| formula | symmetry | theory | electronic permittivity |
|---|---|---|---|
| thallium calcium bromide Tl₄CaBr₆ | C2/m, No. 12 | DFT (r2SCAN) | 3.94 |